Computed values

With r2SCAN with a full core hole, we obtain for an O atom (of a hydroxyl; neighbours In at 2.15 Å (which has 6 O), In at 2.25 Å (6 O), In at 2.51 Å (6 O); H at 0.991 Å; 0.99 Å from the defect) at interstitial H (charge +1; as a hydroxyl; nearest metals In at 2.5 Å, In at 2.7 Å, Ga at 2.7 Å, Ga at 2.9 Å and In at 3.1 Å) in amorphous InGaZnO₄ (1 eV broadening, energy scale calibrated to ZnO's measured peak) (remark: not checked against measurements; a learned potential made the glass) a peak cross-section of the O K-edge absorption (1st of 2 peaks) of 1.07 Mb and a peak cross-section of the O K-edge absorption (2nd of 2 peaks) of 1.23 Mb.
Calculations on the Si PKA in SiO₂ (α-quartz structure, bonded to 4 O, 180-atom cell at 0 K, kicked about 3° off the line of one of its bonds, away from that neighbour, 66° from pointing at a bonded neighbour, 68° from the c axis, on a line that passes 1.4 Å from the Si atom 4.7 Å ahead, one trajectory after a recoil of 39.1 eV) with r2SCAN molecular dynamics yield a kinetic energy of the struck atom (at 414.77 fs) of 0.22 eV.